[r2SCAN+rVV10] 2H-tungsten ditelluride, paired Te-on-W and W-on-Te antisites, charge: 0: E_f (close antisite pair) = 6.13 eV
[r2SCAN+rVV10] Ba2Zn2Bi2O [P63/mmc], Bi and Zn on each other's sites, charge: 0: E_f (close antisite pair) = 2.51 eV
[r²SCAN] D024 Pd3Ti [P63/mmc], paired Pd-on-Ti and Ti-on-Pd antisites, charge: 0: E_f (close antisite pair) = 1.53 eV
[r²SCAN] gamma-yttrium disilicate, paired Si-on-Y and Y-on-Si antisites, charge: 0: E_f (close antisite pair) = 4.87 eV
[r²SCAN] GaPdMg [P-62m], paired Ga-on-Mg and Mg-on-Ga antisites, charge: 0: E_f (close antisite pair) = 0.55 eV
[r2SCAN+U] Mg2VO3 [Immm], Mg and V on each other's sites, charge: 0: E_f (close antisite pair) = 0.12 eV
[r²SCAN] Ta7Cu3O19 [P63/m], paired Cu-on-Ta and Ta-on-Cu antisites, charge: 0 (remark: ends as another defect, in which an exchanged atom lies far from the site that it was given): E_f (close antisite pair) = 1.88 eV
[r²SCAN] Pd3La7 [P63mc], paired La-on-Pd and Pd-on-La antisites, charge: 0 (remark: ends as another defect, in which an exchanged atom lies far from the site that it was given): E_f (close antisite pair) = 1.82 eV
[r²SCAN] ReHo2C2 [Pnma], paired Ho-on-Re and Re-on-Ho antisites, charge: 0: E_f (close antisite pair) = 4.92 eV
[r²SCAN] Sn2Ni4Ca [I4/mcm], paired Ni-on-Sn and Sn-on-Ni antisites, charge: 0: E_f (close antisite pair) = 1.71 eV
[r²SCAN] full-Heusler Ni2HfSn [Fm-3m], Hf and Sn on each other's sites, charge: 0: E_f (close antisite pair) = 2.79 eV
[r2SCAN+rVV10] Hf3Te2 [I4/mmm], paired Hf-on-Te and Te-on-Hf antisites, charge: 0: E_f (close antisite pair) = 3.55 eV
[r²SCAN] Zr3SiO8 [I-42m], paired Si-on-Zr and Zr-on-Si antisites, charge: 0: E_f (close antisite pair) = 1.77 eV
[r²SCAN] In2Ni9Zr [R-3m], paired In-on-Zr and Zr-on-In antisites, charge: 0: E_f (close antisite pair) = 0.46 eV
[r²SCAN] Ni8GeSi7 [P-1], paired Ge-on-Si and Si-on-Ge antisites, charge: 0: E_f (close antisite pair) = 0.00 eV
[r²SCAN] Sc7Te [Cmcm], Sc and Te on each other's sites, charge: 0: E_f (close antisite pair) = 1.55 eV